- Ta$_2$AlC MAX phase (P6$_3$/mmc), Zr-on-Ta substitution (Zr$_\text{Ta}$), Zr doping level: 2.78%: r2SCAN DOS within ~0.4 eV of E$_F$ 0.288 states/eV per atom
- body-centered tetragonal Pa, Y substitutional (Y$_\text{Pa}$), on 1 of 32 sublattice sites: r2SCAN energy of substitution 1.00 eV
- Sc4AsTe4 (C2/m), (010) surface, 4.0 Å film: PET-OMat-S (machine-learned potential) surface energy per unit area 0.56 J/m^2
- SrHgO$_2$, thin film exposing the (11$\bar{2}$0) face, ≈12-Å-thick layer: PBEsol theoretical direct band gap 2.316 eV
- GdNi4As2 (P42/mnm), (100) surface, 14.4 Å film: r2SCAN theoretical band gap E$_g$ 0.00 eV
- β-Y$_2$Si$_2$O$_7$ (C2/m), vanadium-on-Si substitution, on 1 of 6 sublattice sites: TM net spin magnetic moment per cell 1 Bohr magnetons, maximum local spin moment 0.899 Bohr magnetons
- TiBr$_2$, vanadium-on-Ti substitution in a sheet, V doping level: 25%: LDA (remark: doubtful: the cells may be in different spin or electronic states, so their differences needn't come from the stated change) net spin magnetic moment per cell 2.998 Bohr magnetons, maximum local spin moment 2.009 Bohr magnetons
- trigonal HfZr$_4$NbN$_6$ (P3m1), C-on-N substitution (C$_\text{N}$) (site 5 of 6), on 1 of 18 sublattice sites: PBEsol DOS within ~0.4 eV of E$_F$ 0.325 states/eV per atom
- trigonal Sn$_2$Ge$_4$SeTe$_5$ (P3m1), Bi-on-Sn substitution (Bi$_\text{Sn}$) (3-fold site), on 1 of 6 sublattice sites: HSE06 (remark: doubtful: it includes the strain energy of another functional's geometry) energy of substitution 0.96 eV
- orthorhombic La$_3$Mn$_2$N$_5$(100) slab (Immm), 7.2 Å thin film: HISS (remark: not the ground state) maximum local spin moment 3.252 Bohr magnetons
- orthorhombic Mg$_2$Zn$_3$Ga$_4$ (Fmmm): BEEF-vdW DOS within ~0.2 eV of E$_F$ 0.352 states/eV per atom
- hexagonal Zr$_4$NiC$_3$ (P6$_3$/mmc), P-on-C substitution (P$_\text{C}$) (site 1 of 2), on 1 of 18 sublattice sites: r2SCAN energy of substitution 0.18 eV
- tetragonal ordered InP$_{0.5}$As$_{0.5}$(110) slab (P4/mmm), 5.6 Å thin film: PBEsol electron work function 4.97 eV
- monoclinic Mg$_3$ScAlSiO$_8$ (Cm): PBEsol average volume per atom 10.4 Å3/atom
- hexagonal CaZnOS(11$\bar{2}$0) slab (P6$_3$mc), 7.5 Å thin film: LDA IP 5.41 eV
- hexagonal Y$_5$Si$_3$ (P6$_3$/mcm), Sr-on-Y substitution (Sr$_\text{Y}$) (15-fold site), on 1 of 20 sublattice sites: HSE06 DOS within ~0.4 eV of E$_F$ 0.432 states/eV per atom
- tetragonal W$_4$CoCuAl$_{10}$ (P4/mmm), Mo-on-W substitution (Mo$_\text{W}$) (next to 8 Al and 4 Co), Mo doping level: 25%: LDA DOS within ~0.4 eV of E$_F$ 0.408 states/eV per atom, degree of spin polarisation around E$_F$ -34.06 %, net spin magnetic moment per cell 1.532 Bohr magnetons, maximum local spin moment 1.185 Bohr magnetons
- Mg2TiIn3S8 (R-3m): WC DOS within ~0.4 eV of E$_F$ 0.263 states/eV per atom, degree of spin polarisation around E$_F$ 73.39 %, maximum local spin moment 0.729 Bohr magnetons
- trigonal Y$_3$AsS$_2$(10$\bar{1}$0) slab (P$\bar{3}$m1), 6.8 Å thin film: SOGGA theoretical band gap E$_g$ 0.00 eV
- rhombohedral ordered Hg$_{0.5}$Zn$_{0.5}$S(11$\bar{2}$0) slab (R3m), 7.9 Å thin film: PBEsol surface energy per unit area 0.28 J/m^2
- Hf3RuCu2 (P4/mmm), neutral Ru-on-Cu antisite, 24-atom cell: PBEsol DOS within ~0.4 eV of E$_F$ 0.729 states/eV per atom
- trigonal Ti$_6$N$_2$O (P$\bar{3}$1m): OFR2 DOS within ~0.4 eV of E$_F$ 0.702 states/eV per atom
- monoclinic Pd$_4$Cu$_3$Sn$_2$(001) slab (C2/m), 15.9 Å thin film: HSE06 (remark: doubtful: it includes the strain energy of another functional's geometry) surface energy per unit area 1.38 J/m^2
- cementite-type Cr$_3$C(001) slab, 4.5 Å thin film: r2SCAN surface energy per unit area 2.98 J/m^2